First-principles data

B3LYP-D4/C-PCM predicts that the second TS of F⁻-induced Si–N bond scission in aqueous SiF3-NHCH3 (a molecular model of SiCN) (3 further explicit waters, etchant at 1 mol/L, associative path; at this point: Si-O forms) has a Si–N(leaving group) distance of 1.775 Å, a modulus of the imaginary frequency ωi of 63 cm^-1, an interatomic distance r(Si-O) for the developing bond of 2.400 Å and a forming bond–leaving group bond angle of 84 deg.
DFT-r2SCAN gives interstitial H in amorphous In-Ga oxide (In:Ga = 1:5) (remark: a learned potential made the glass; the activation energy is too high, to judge by measurements) a σEm,LR over samples, from the deepest site, q = +1 of 0.12 eV.
rev-vdW-DF2 gives the reaction H2* → 2 H* on Mo(321) precovered with 2.7 CH2CHCH2 per nm² (1.11 nm² cell) (remark: this method missed its lab check on clean surfaces' barriers) an energy barrier for the surface reaction from the adsorbed initial state of 0.06 eV, an Ea,rev (from separately adsorbed products) of 1.30 eV, an apparent activation energy relative to the gas-phase reactant of -0.16 eV and a change in transition-state energy from the clean surface, with both energies relative to the gas of 0.24 eV.
r²SCAN+rVV10 predicts that the ligand transfer F* + AlCl2(CH3) → Cl* + AlFCl(CH3), which hands Cl to a top La atom (originally bonded to 9 F) on LaF3(0001) (1.33 nm² cell) (remark: not checked against measurements; other bonds change too) has a reaction energy from the separated reactants to the separated products of -0.34 eV, an energy of the adsorbed product state with respect to the separated reactants of -2.74 eV and an energy change on desorption of the gaseous product of 2.40 eV.
PBE0-D3(BJ)//ωB97X-D3(BJ) gives the gas-phase dissociative electron attachment e⁻ + MnCp(CO)2(OH2) → MnCp(CO)2⁻ + H2O (remark: not checked against measurements; the double hybrid and the other functionals disagree) a reaction threshold energy from thermochemistry at 0 K of -0.91 eV.
r²SCAN molecular dynamics gives the recoil ejection of HfF2 from the surface of fluorinated (001) surface of monoclinic HfO2 with 7.6 bridging F per nm² (HfF2 (bridging ligands included) given a 15.49 eV kick normal to and out of the surface, 4 Hf-O and 2 F-Hf bonds to the surface, Hf lying 1.13 Å below the top atom, 1.06 nm² lateral cell, 0 K, one MD run, desorbing fragment = kicked atoms with retained ligands, minus any fragments that broke loose) (remark: may be off, as the trajectory didn't conserve energy well) a KE_⊥ of the departing fragment at 171.31 fs of 1.29 eV, a KE_⊥ of the departing fragment at 219.21 fs of 0.81 eV and a KE_⊥ of the departing fragment at 284.89 fs of 0.50 eV.
rev-vdW-DF2 predicts that inward diffusion of O at the Pt(111) surface (the most weakly bound atom of an adsorbed layer of 14.8 O atoms/nm² (7 per cell), with the others left on the surface, from its most stable site on the surface to that up to 2.15 Å deep) (remark: not checked against measurements; metastable, as a structure with a displaced host atom lies over 1 eV lower; the saddle leads to a state with a displaced host atom; not the effective barrier, as the route passes a lower minimum that would trap the atom) has a transition-state energy relative to the initial state, excluding zero-point energy of 0.36 eV.
one-shot HSE06 on r²SCAN+rVV10 orbitals and geometries gives a vacuum-separated Hf0.5Zr0.5O2 (111) slab containing 6 cation planes and constructed from the non-centrosymmetric orthorhombic structure (space group Pca2_1) (polar axis c, Hf and Zr in alternate planes, with 1 × (OH⁻ added on the positive face and H⁺ added on the negative face), doped with 2 La for Hf and 1 O vacancy per 45 Å² cell, dopants in the outermost cation layer at the polarization's negative face) (remark: not checked against measurements; sensitive to the arrangement of H; the k-mesh can miss a band edge) an ionization energy at the positive polar face of 7.34 eV, an ionization energy (IE) at the face with negative polarization charge of 6.10 eV, an electron affinity χ of the positively poled surface of 1.97 eV, an electron affinity of the negative polar surface of 0.73 eV and a theoretical E_gap (counting any surface states) of 5.38 eV.